First-principles data

Calculations on Ba2SnSb2 (Cmc21) with r2SCAN+rVV10 yield a bulk modulus of 32 GPa.

With r2SCAN, we obtain for orthorhombic Al3PtY (Pnma, #62) a plasma frequency of 3.54 eV, a rms Fermi velocity of 5.08 ×10⁵ m/s, a resistivity times mean free path of 20.9 ×10⁻¹⁶ Ω m², a lowest plasma frequency of 2.40 eV, a highest plasma frequency of 4.94 eV and a resistivity times mean free path along best axis of 10.9 ×10⁻¹⁶ Ω m².

Calculations on Ti3Rh4Cu (P4/mmm) with r2SCAN yield an interband ε2 (0.5 eV) of 48, an interband ε2 (0.75 eV) of 46, an interband ε2 (1 eV) of 35, an interband ε2 (1.25 eV) of 30, an interband ε2 (1.5 eV) of 27 and an interband ε2 (2 eV) of 24.

Calculations on monoclinic AuAg2Ba2 (C2/m, #12) with r2SCAN yield a width of hyperbolic range of 0.00 eV and a mean interband ε2 from 800 to 2500 nm of 27.

With r2SCAN shifted to the HSE06 gap, we obtain for monoclinic In5Tb3S12 (P2_1/m, #11) a refractive index at 589 nm (at 30° from c) of 2.79, a refractive index at 589 nm (along b) of 2.81 and a refractive index at 589 nm (at 24° from a) of 2.89.

With r2SCAN, we obtain for tetragonal AlCuPt6 (P4/mmm, #123) a colour CIELAB (L*) of 85, a colour CIELAB (a*) of -2, a colour CIELAB (b*) of 5 and a colour CIELAB (C*) of 5.

With r2SCAN, we obtain for Hf3V8Al (R3m) a magnetisation of 0.051 T and a spin polarisation at Fermi level of -7 %.

Calculations on orthorhombic ZrCu3Se4 (Amm2, #38) with r2SCAN yield a reflectance (450 nm) of 32 %, a reflectance (550 nm) of 40 %, a reflectance (633 nm) of 39 % and a reflectance (650 nm) of 38 %.

With r2SCAN+rVV10, we obtain for C12H13N3O4S (P-1) a hole mass (along a) of 8.9 m_e and a hole mass (at 2° from the normal to the ac plane) of 15 m_e.

Calculations on trigonal VInRbBr6 (P-31c, #163) with r2SCAN+U+rVV10 yield a field gradient Vzz (Br) of -21.0 ×10²¹ V/m², a field gradient's asymmetry (Br) of 0.92, a quadrupole coupling size (Br) of 156 MHz and a highest NQR line (Br) of 88.5 MHz.

With r2SCAN, we obtain for Sc7PS5 (Cmcm) a magnetic moment of 0.06 μB per atom.

Calculations on Rb3CuHg2F9 (C2/m) with r2SCAN yield a volume of 16.7 Å³ per atom.

With r2SCAN+rVV10, we obtain for cubic LuNaRb2Cl6 (Fm-3m, #225) a field gradient Vzz (Rb) of 0.00 ×10²¹ V/m², a field gradient Vzz (Na) of 0.00 ×10²¹ V/m², a field gradient Vzz (Lu) of 0.00 ×10²¹ V/m², a field gradient Vzz (Cl) of 3.45 ×10²¹ V/m², a field gradient's asymmetry (Cl) of 0.00 and a quadrupole coupling size (Cl) of 6.82 MHz.

With r2SCAN, we obtain for rhombohedral NiFe3La2 (R-3m, #166) a density of 7.84 g/cm³.

Calculations on tetragonal Rh2Zr2Mg (P4/mbm, #127) with r2SCAN (remark: metallic, and in good metals electrons carry most of the heat) yield a bulk over shear modulus of 3.48, a longitudinal sound speed of 5.06 km/s, a transverse sound speed of 2.31 km/s, a mean sound speed of 2.60 km/s, a Debye temperature of 292 K and a minimum lattice thermal conductivity of 0.76 W/(m K).

Calculations on monoclinic IrAlSr4O8 (P2_1/c, #14) with r2SCAN yield a mean Bader basin volume (Sr) of 16.5 Å³, a mean Bader basin volume (Al) of 3.5 Å³, a mean Bader basin volume (Ir) of 11.1 Å³ and a mean Bader basin volume (O) of 14.8 Å³.

Calculations on tetragonal Pt4Sc4La5 (I4/m, #87) with r2SCAN yield a formation energy of -0.81 eV per atom.

Calculations on monoclinic KNH4O (C2/m, #12) with r2SCAN+rVV10 shifted to the HSE06 gap yield an onset of direct absorption at 1 per μm of 5.89 eV, a computed onset above band gap of 0.23 eV, an onset of direct absorption at 10 per μm of 6.59 eV, a direct absorption at 589 nm of 0.00 per μm and an efficiency of an ideal solar cell 0.5 μm thick by direct absorption of 0.0 %.

With r2SCAN, we obtain for monoclinic Ga2Ni3Ca2 (C2/m, #12) a field gradient Vzz (Ca) of 3.44 ×10²¹ V/m², a field gradient's asymmetry (Ca) of 0.99, a quadrupole coupling size (Ca) of 3.39 MHz, a highest NQR line (Ca) of 0.650 MHz, a field gradient Vzz (Ga) of 7.57 ×10²¹ V/m² and a field gradient's asymmetry (Ga) of 0.64.

Calculations on Sc3Zr3PdTe2 (P-62m) with r2SCAN yield a field gradient Vzz (Sc) of -2.65 ×10²¹ V/m², a field gradient's asymmetry (Sc) of 0.10, a quadrupole coupling size (Sc) of 14.1 MHz, a highest NQR line (Sc) of 3.02 MHz, a field gradient Vzz (Zr) of -5.21 ×10²¹ V/m² and a field gradient's asymmetry (Zr) of 0.82.

Calculations on orthorhombic ZnIrCoY2 (Imm2, #44) with r2SCAN yield a bulk modulus of 103 GPa.

With r2SCAN+U, we obtain for rhombohedral FrFeC2O6 (R-3, #148) an electron density of states mass of 13 m_e, an effective density of conduction states at 300 K of 1.1e+21 per cm³, a distance to the next conduction band of its spin of 0.04 eV, a hole mass of 5.3 m_e, a hole density of states mass of 7.1 m_e and an effective density of valence states at 300 K of 4.7e+20 per cm³.

With r2SCAN, we obtain for hexagonal Ta2Ti3Ge3 (P6_3/mcm, #193) a resistivity times mean free path along worst axis of 30.4 ×10⁻¹⁶ Ω m².

With r2SCAN, we obtain for tetragonal IrCaPN (P4/nmm, #129) a formation energy of -1.15 eV per atom.